Relaxed structures from a DFT study of these cases:
- the etch step (*C)2(*CH)CH + H(g) → (*C)(*CH)CH2 + *C• (H• breaking the C-C back bond) on diamond(100)-(2×1), with one H on each dimer atom
- the etch step H(g) → H (on its neighbour C), with the surface's C-C parted (the first reaction of H• near the C-C back bond of (*C)2(*CH)CH) on diamond(100)-(2×1), with one H on each dimer atom

They can include metastable forms and reference structures, such as a clean host or a free molecule. Learned potentials proposed many of the starting structures, and made any amorphous part.

A slab (C128H33, net moment 1 μB), relaxed in r2SCAN+rVV10 with the first 64 atoms held:
161
Lattice="10.0616 0 0 0 10.0616 0 0 0 22.5" pbc="T T F"
H 0 0.053 6
H 2.515 0.054 6
H 5.031 0.055 6
H 7.546 0.054 6
H 0 2.539 6.028
H 2.516 2.54 6.028
H 5.031 2.541 6.029
H 7.546 2.54 6.028
H 0 5.085 6
H 2.516 5.085 6
H 5.031 5.085 6.001
H 7.546 5.085 6
H 0 7.57 6.028
H 2.517 7.57 6.029
H 5.031 7.57 6.028
H 7.544 7.57 6.029
C 0 0.473 7.012
C 2.515 0.473 7.012
C 5.031 0.474 7.012
C 7.546 0.473 7.012
C 0 2.096 7.029
C 2.515 2.097 7.029
C 5.031 2.097 7.03
C 7.546 2.097 7.029
C 0 5.504 7.012
C 2.515 5.504 7.012
C 5.031 5.504 7.012
C 7.546 5.504 7.012
C 0 7.127 7.03
C 2.516 7.127 7.03
C 5.031 7.127 7.029
C 7.546 7.127 7.03
C 1.258 0.11 7.818
C 3.773 0.11 7.818
C 6.288 0.11 7.818
C 8.804 0.11 7.818
C 1.258 2.446 7.843
C 3.773 2.446 7.844
C 6.289 2.446 7.844
C 8.804 2.446 7.843
C 1.258 5.141 7.818
C 3.773 5.141 7.819
C 6.288 5.141 7.819
C 8.804 5.141 7.818
C 1.258 7.477 7.843
C 3.774 7.477 7.843
C 6.288 7.477 7.843
C 8.804 7.477 7.843
C 1.258 3.808 8.638
C 3.773 3.808 8.638
C 6.289 3.808 8.638
C 8.804 3.808 8.638
C 1.258 8.839 8.638
C 3.773 8.839 8.638
C 6.288 8.839 8.638
C 8.804 8.839 8.638
C 1.258 1.258 8.823
C 3.773 1.258 8.823
C 6.288 1.258 8.823
C 8.804 1.258 8.823
C 1.258 6.289 8.823
C 3.773 6.289 8.824
C 6.288 6.289 8.824
C 8.804 6.289 8.823
C 0 3.809 9.563
C 2.515 3.809 9.563
C 5.031 3.809 9.563
C 7.546 3.809 9.563
C 0 8.84 9.563
C 2.516 8.839 9.563
C 5.031 8.84 9.563
C 7.546 8.839 9.563
C 0 1.261 9.675
C 2.515 1.261 9.675
C 5.031 1.261 9.675
C 7.546 1.261 9.675
C 0 6.292 9.675
C 2.515 6.292 9.675
C 5.031 6.291 9.675
C 7.546 6.292 9.675
C 0 2.556 10.457
C 2.515 2.556 10.457
C 5.031 2.556 10.457
C 7.546 2.556 10.457
C 0 7.587 10.456
C 2.516 7.587 10.457
C 5.031 7.587 10.457
C 7.546 7.587 10.456
C 0 0.009 10.568
C 2.515 0.008 10.568
C 5.031 0.009 10.568
C 7.546 0.009 10.568
C 0 5.039 10.569
C 2.515 5.039 10.569
C 5.031 5.039 10.569
C 7.546 5.039 10.569
C 1.258 2.558 11.308
C 3.773 2.558 11.308
C 6.289 2.558 11.308
C 8.804 2.558 11.308
C 1.258 7.589 11.308
C 3.773 7.589 11.308
C 6.289 7.589 11.308
C 8.804 7.589 11.307
C 1.258 0.009 11.494
C 3.773 0.009 11.494
C 6.288 0.009 11.494
C 8.804 0.009 11.494
C 1.258 5.04 11.494
C 3.773 5.04 11.494
C 6.289 5.039 11.494
C 8.804 5.04 11.494
C 1.258 1.371 12.289
C 3.773 1.371 12.289
C 6.288 1.371 12.289
C 8.804 1.371 12.289
C 1.258 3.707 12.313
C 3.773 3.707 12.313
C 6.289 3.707 12.313
C 8.804 3.707 12.313
C 1.258 6.402 12.289
C 3.773 6.402 12.29
C 6.288 6.402 12.289
C 8.804 6.402 12.289
C 1.258 8.738 12.313
C 3.773 8.738 12.313
C 6.288 8.739 12.313
C 8.804 8.739 12.312
C 0 1.721 13.103
C 2.515 1.721 13.102
C 5.031 1.721 13.102
C 7.546 1.721 13.102
C 0 3.344 13.12
C 2.515 3.344 13.12
C 5.031 3.344 13.12
C 7.546 3.344 13.12
C 0 6.753 13.102
C 2.515 6.752 13.103
C 5.031 6.752 13.103
C 7.546 6.753 13.102
C 0 8.375 13.118
C 2.515 8.375 13.12
C 5.031 8.375 13.12
C 7.547 8.375 13.116
H 0 1.28 14.105
H 2.515 1.281 14.105
H 5.031 1.28 14.105
H 7.546 1.28 14.104
H 0 3.763 14.131
H 2.515 3.763 14.131
H 5.031 3.763 14.131
H 7.546 3.762 14.131
H 2.515 6.312 14.105
H 5.032 6.312 14.105
H 7.548 6.316 14.106
H 10.06 6.314 14.106
H 2.515 8.795 14.131
H 5.032 8.795 14.131
H 7.55 8.793 14.131
H 10.059 8.794 14.13
H 8.437 8.111 15.912

A slab (C128H33, net moment 1 μB), relaxed in r2SCAN+rVV10 with the first 64 atoms held:
161
Lattice="10.0616 0 0 0 10.0616 0 0 0 22.5" pbc="T T F"
H 0 0.053 6
H 2.515 0.054 6
H 5.031 0.055 6
H 7.546 0.054 6
H 0 2.539 6.028
H 2.516 2.54 6.028
H 5.031 2.541 6.029
H 7.546 2.54 6.028
H 0 5.085 6
H 2.516 5.085 6
H 5.031 5.085 6.001
H 7.546 5.085 6
H 0 7.57 6.028
H 2.517 7.57 6.029
H 5.031 7.57 6.028
H 7.544 7.57 6.029
C 0 0.473 7.012
C 2.515 0.473 7.012
C 5.031 0.474 7.012
C 7.546 0.473 7.012
C 0 2.096 7.029
C 2.515 2.097 7.029
C 5.031 2.097 7.03
C 7.546 2.097 7.029
C 0 5.504 7.012
C 2.515 5.504 7.012
C 5.031 5.504 7.012
C 7.546 5.504 7.012
C 0 7.127 7.03
C 2.516 7.127 7.03
C 5.031 7.127 7.029
C 7.546 7.127 7.03
C 1.258 0.11 7.818
C 3.773 0.11 7.818
C 6.288 0.11 7.818
C 8.804 0.11 7.818
C 1.258 2.446 7.843
C 3.773 2.446 7.844
C 6.289 2.446 7.844
C 8.804 2.446 7.843
C 1.258 5.141 7.818
C 3.773 5.141 7.819
C 6.288 5.141 7.819
C 8.804 5.141 7.818
C 1.258 7.477 7.843
C 3.774 7.477 7.843
C 6.288 7.477 7.843
C 8.804 7.477 7.843
C 1.258 3.808 8.638
C 3.773 3.808 8.638
C 6.289 3.808 8.638
C 8.804 3.808 8.638
C 1.258 8.839 8.638
C 3.773 8.839 8.638
C 6.288 8.839 8.638
C 8.804 8.839 8.638
C 1.258 1.258 8.823
C 3.773 1.258 8.823
C 6.288 1.258 8.823
C 8.804 1.258 8.823
C 1.258 6.289 8.823
C 3.773 6.289 8.824
C 6.288 6.289 8.824
C 8.804 6.289 8.823
C 0 3.809 9.563
C 2.515 3.809 9.563
C 5.031 3.809 9.563
C 7.546 3.809 9.563
C 0 8.839 9.563
C 2.516 8.839 9.563
C 5.031 8.839 9.563
C 7.546 8.839 9.563
C 0 1.261 9.675
C 2.515 1.261 9.675
C 5.031 1.261 9.675
C 7.546 1.261 9.675
C 0 6.292 9.675
C 2.515 6.292 9.675
C 5.031 6.291 9.675
C 7.546 6.292 9.675
C 0 2.556 10.457
C 2.515 2.556 10.457
C 5.031 2.556 10.457
C 7.546 2.556 10.456
C 0 7.587 10.457
C 2.515 7.587 10.457
C 5.031 7.587 10.457
C 7.546 7.587 10.457
C 0 0.008 10.568
C 2.515 0.008 10.569
C 5.031 0.008 10.568
C 7.546 0.008 10.568
C 0 5.039 10.569
C 2.515 5.039 10.569
C 5.031 5.039 10.569
C 7.546 5.039 10.569
C 1.258 2.558 11.308
C 3.773 2.558 11.308
C 6.289 2.559 11.308
C 8.804 2.559 11.308
C 1.258 7.589 11.308
C 3.773 7.589 11.308
C 6.289 7.589 11.308
C 8.804 7.589 11.308
C 1.258 0.009 11.494
C 3.773 0.009 11.494
C 6.289 0.009 11.494
C 8.804 0.009 11.494
C 1.258 5.04 11.494
C 3.773 5.04 11.494
C 6.289 5.04 11.494
C 8.804 5.04 11.494
C 1.258 1.371 12.289
C 3.773 1.371 12.289
C 6.289 1.371 12.288
C 8.804 1.371 12.289
C 1.258 3.707 12.313
C 3.773 3.707 12.313
C 6.289 3.707 12.313
C 8.804 3.707 12.313
C 1.258 6.402 12.289
C 3.773 6.402 12.289
C 6.289 6.402 12.289
C 8.804 6.402 12.289
C 1.258 8.738 12.313
C 3.773 8.738 12.313
C 6.289 8.738 12.312
C 8.804 8.738 12.313
C 0 1.721 13.103
C 2.516 1.721 13.103
C 5.031 1.722 13.101
C 7.546 1.722 13.1
C 0 3.344 13.12
C 2.515 3.344 13.12
C 5.031 3.344 13.12
C 7.546 3.344 13.119
C 0 6.752 13.103
C 2.515 6.752 13.103
C 5.031 6.753 13.103
C 7.546 6.753 13.103
C 0 8.375 13.12
C 2.516 8.375 13.12
C 5.031 8.375 13.119
C 7.546 8.375 13.118
H 2.517 1.28 14.105
H 5.035 1.279 14.104
H 7.542 1.279 14.104
H 10.06 1.28 14.105
H 0 3.763 14.131
H 2.515 3.763 14.131
H 5.031 3.762 14.131
H 7.546 3.762 14.131
H 0 6.312 14.105
H 2.515 6.312 14.105
H 5.031 6.312 14.105
H 7.546 6.312 14.105
H -0.001 8.795 14.131
H 2.516 8.795 14.131
H 5.034 8.796 14.13
H 7.543 8.796 14.13
H 6.358 0.127 15.497

A slab (C128H33, net moment 1 μB), relaxed in r2SCAN+rVV10 with the first 64 atoms held:
161
Lattice="10.0616 0 0 0 10.0616 0 0 0 22.5" pbc="T T F"
H 0 0.053 6.001
H 2.515 0.054 6
H 5.031 0.055 6
H 7.546 0.054 6
H 0 2.539 6.028
H 2.516 2.54 6.028
H 5.031 2.541 6.029
H 7.546 2.54 6.028
H 0 5.085 6
H 2.516 5.085 6
H 5.031 5.085 6.001
H 7.546 5.085 6
H 0 7.57 6.028
H 2.517 7.57 6.029
H 5.031 7.57 6.028
H 7.544 7.57 6.029
C 0 0.473 7.012
C 2.515 0.473 7.012
C 5.031 0.474 7.012
C 7.546 0.473 7.012
C 0 2.096 7.029
C 2.516 2.097 7.029
C 5.031 2.097 7.03
C 7.546 2.097 7.029
C 0 5.504 7.012
C 2.516 5.504 7.012
C 5.031 5.504 7.012
C 7.546 5.504 7.012
C 0 7.127 7.03
C 2.516 7.127 7.03
C 5.031 7.127 7.029
C 7.546 7.127 7.03
C 1.258 0.11 7.818
C 3.773 0.11 7.818
C 6.288 0.11 7.818
C 8.804 0.11 7.818
C 1.258 2.446 7.843
C 3.773 2.446 7.844
C 6.289 2.446 7.844
C 8.804 2.446 7.843
C 1.258 5.141 7.818
C 3.773 5.141 7.819
C 6.288 5.141 7.819
C 8.804 5.141 7.818
C 1.258 7.477 7.843
C 3.774 7.477 7.843
C 6.288 7.477 7.843
C 8.804 7.477 7.843
C 1.258 3.808 8.638
C 3.773 3.808 8.638
C 6.289 3.808 8.638
C 8.804 3.808 8.638
C 1.258 8.839 8.638
C 3.774 8.839 8.638
C 6.288 8.839 8.638
C 8.804 8.839 8.638
C 1.258 1.258 8.823
C 3.773 1.258 8.823
C 6.288 1.258 8.823
C 8.804 1.258 8.823
C 1.258 6.289 8.823
C 3.774 6.289 8.824
C 6.288 6.289 8.824
C 8.804 6.289 8.823
C 2.513 3.808 9.562
C 5.029 3.804 9.562
C 7.545 3.809 9.564
C 10.06 3.812 9.563
C 0 8.842 9.558
C 2.515 8.839 9.558
C 5.036 8.835 9.573
C 7.542 8.84 9.571
C 0.007 1.271 9.663
C 2.517 1.262 9.671
C 5.036 1.254 9.681
C 7.544 1.259 9.678
C 2.513 6.288 9.669
C 5.033 6.29 9.68
C 7.543 6.296 9.683
C 10.06 6.292 9.673
C 2.509 7.581 10.443
C 10.058 7.582 10.448
C 0.02 0.029 10.54
C 5.032 2.55 10.458
C 0.002 2.562 10.454
C 2.517 2.555 10.455
C 7.546 2.556 10.458
C 5.033 7.582 10.472
C 7.536 7.594 10.476
C 2.521 0.012 10.56
C 7.551 0.005 10.578
C 2.508 5.036 10.565
C 5.024 5.03 10.564
C 7.541 5.041 10.572
C 10.055 5.044 10.571
C 5.041 10.057 10.586
C 6.29 2.55 11.311
C 1.259 2.562 11.306
C 3.774 2.553 11.308
C 8.806 2.566 11.306
C 1.253 7.589 11.296
C 3.756 7.579 11.294
C 8.783 7.608 11.324
C 6.292 7.579 11.358
C 1.269 0.017 11.479
C 3.771 0.003 11.489
C 8.833 0.034 11.463
C 1.249 5.043 11.494
C 3.761 5.032 11.487
C 6.274 5.025 11.49
C 8.797 5.052 11.501
C 6.309 10.053 11.543
C 8.972 8.801 12.176
C 1.262 1.374 12.284
C 3.774 1.365 12.29
C 6.295 1.364 12.299
C 8.813 1.38 12.281
C 1.257 3.71 12.312
C 3.771 3.702 12.311
C 6.286 3.697 12.313
C 8.803 3.714 12.316
C 1.24 6.408 12.285
C 3.745 6.389 12.276
C 6.26 6.36 12.299
C 8.778 6.429 12.312
C 1.275 8.744 12.292
C 3.741 8.725 12.287
C 6.258 8.695 12.419
C 0.004 1.725 13.098
C 2.516 1.72 13.101
C 5.032 1.717 13.107
C 7.555 1.718 13.102
C 0.001 3.348 13.119
C 2.515 3.344 13.118
C 5.029 3.339 13.119
C 7.547 3.339 13.121
C 4.98 6.726 13.097
C 2.494 6.752 13.093
C 10.047 6.785 13.105
C 0.018 8.41 13.088
C 2.505 8.375 13.1
C 4.94 8.362 13.106
C 7.499 6.633 13.161
C 7.197 8.114 13.596
H 8.033 8.705 13.937
H 7.531 5.991 14.049
H 0 1.282 14.099
H 2.511 1.279 14.103
H 5.028 1.278 14.11
H 7.564 1.273 14.102
H 7.543 3.749 14.134
H 0.004 3.765 14.131
H 2.517 3.763 14.129
H 5.029 3.761 14.13
H 2.497 6.316 14.097
H 4.964 6.291 14.101
H 10.06 6.368 14.117
H 2.513 8.804 14.107
H 4.88 8.778 14.115
H 0.013 8.858 14.089
H 6.568 8.031 14.488

A slab (C128H33, net moment 1 μB), relaxed in r2SCAN+rVV10 with the first 64 atoms held:
161
Lattice="10.0616 0 0 0 10.0616 0 0 0 22.5" pbc="T T F"
H 0 0.053 6
H 2.515 0.054 6
H 5.031 0.055 6
H 7.546 0.054 6
H 0 2.539 6.028
H 2.516 2.54 6.028
H 5.031 2.541 6.029
H 7.546 2.54 6.028
H 0 5.085 6
H 2.516 5.085 6
H 5.031 5.085 6.001
H 7.546 5.085 6
H 0 7.57 6.028
H 2.517 7.57 6.029
H 5.031 7.57 6.028
H 7.544 7.57 6.029
C 0 0.473 7.012
C 2.515 0.473 7.012
C 5.031 0.474 7.012
C 7.546 0.473 7.012
C 0 2.096 7.029
C 2.515 2.097 7.029
C 5.031 2.097 7.03
C 7.546 2.097 7.029
C 0 5.504 7.012
C 2.515 5.504 7.012
C 5.031 5.504 7.012
C 7.546 5.504 7.012
C 0 7.127 7.03
C 2.516 7.127 7.03
C 5.031 7.127 7.029
C 7.546 7.127 7.03
C 1.258 0.11 7.818
C 3.773 0.11 7.818
C 6.288 0.11 7.818
C 8.804 0.11 7.818
C 1.258 2.446 7.843
C 3.773 2.446 7.844
C 6.289 2.446 7.844
C 8.804 2.446 7.843
C 1.258 5.141 7.818
C 3.773 5.141 7.819
C 6.288 5.141 7.819
C 8.804 5.141 7.818
C 1.258 7.477 7.843
C 3.774 7.477 7.843
C 6.288 7.477 7.843
C 8.804 7.477 7.843
C 1.258 3.808 8.638
C 3.773 3.808 8.638
C 6.289 3.808 8.638
C 8.804 3.808 8.638
C 1.258 8.839 8.638
C 3.773 8.839 8.638
C 6.288 8.839 8.638
C 8.804 8.839 8.638
C 1.258 1.258 8.823
C 3.773 1.258 8.823
C 6.288 1.258 8.823
C 8.804 1.258 8.823
C 1.258 6.289 8.823
C 3.773 6.289 8.824
C 6.288 6.289 8.824
C 8.804 6.289 8.823
C 2.513 3.808 9.562
C 5.029 3.804 9.562
C 7.545 3.809 9.564
C 10.06 3.812 9.563
C 0 8.842 9.558
C 2.515 8.839 9.558
C 5.036 8.835 9.572
C 7.542 8.84 9.571
C 0.007 1.271 9.663
C 2.517 1.262 9.671
C 5.036 1.254 9.681
C 7.544 1.26 9.678
C 2.512 6.288 9.669
C 5.033 6.29 9.679
C 7.542 6.296 9.683
C 10.059 6.292 9.673
C 2.509 7.581 10.443
C 10.058 7.582 10.448
C 0.019 0.029 10.54
C 5.032 2.55 10.458
C 0.002 2.562 10.454
C 2.516 2.555 10.455
C 7.546 2.556 10.458
C 5.033 7.582 10.472
C 7.535 7.594 10.476
C 2.521 0.012 10.559
C 7.551 0.005 10.578
C 2.508 5.036 10.565
C 5.024 5.03 10.564
C 7.541 5.041 10.572
C 10.055 5.044 10.571
C 5.041 10.057 10.586
C 6.29 2.55 11.311
C 1.259 2.562 11.306
C 3.774 2.553 11.308
C 8.806 2.566 11.306
C 1.253 7.589 11.296
C 3.756 7.579 11.293
C 8.782 7.608 11.324
C 6.292 7.579 11.358
C 1.269 0.017 11.479
C 3.771 0.003 11.489
C 8.832 0.034 11.463
C 1.249 5.043 11.494
C 3.761 5.032 11.487
C 6.274 5.025 11.49
C 8.797 5.052 11.501
C 6.309 10.053 11.543
C 8.971 8.801 12.176
C 1.262 1.374 12.284
C 3.774 1.365 12.29
C 6.295 1.364 12.299
C 8.813 1.379 12.281
C 1.257 3.71 12.312
C 3.771 3.702 12.311
C 6.286 3.697 12.313
C 8.803 3.714 12.316
C 1.24 6.408 12.285
C 3.745 6.389 12.276
C 6.26 6.36 12.299
C 8.777 6.429 12.312
C 1.275 8.744 12.292
C 3.741 8.725 12.287
C 6.258 8.695 12.419
C 0.004 1.725 13.098
C 2.516 1.72 13.101
C 5.032 1.717 13.107
C 7.555 1.718 13.102
C 0.002 3.348 13.119
C 2.515 3.344 13.118
C 5.029 3.339 13.12
C 7.547 3.339 13.121
C 4.98 6.726 13.097
C 2.494 6.752 13.093
C 10.047 6.785 13.104
C 0.018 8.409 13.088
C 2.505 8.375 13.1
C 4.94 8.362 13.106
C 7.499 6.633 13.162
C 7.197 8.115 13.597
H 8.034 8.705 13.937
H 7.53 5.991 14.049
H 0.001 1.282 14.099
H 2.51 1.28 14.103
H 5.028 1.278 14.11
H 7.564 1.273 14.102
H 7.543 3.749 14.134
H 0.005 3.765 14.131
H 2.517 3.763 14.129
H 5.03 3.761 14.13
H 2.497 6.316 14.097
H 4.964 6.291 14.101
H 10.06 6.369 14.117
H 2.512 8.804 14.107
H 4.879 8.779 14.114
H 0.013 8.859 14.089
H 6.568 8.031 14.49
